Computed values

Crystal	Symmetry	Functional	Remark	Energy of mixing from SrO and CaO in the Fm-3m structure [meV/atom]
Sr3CaO4	Pm-3m	PBE+D3	doubtful: it includes the strain energy of another functional's geometry	35.18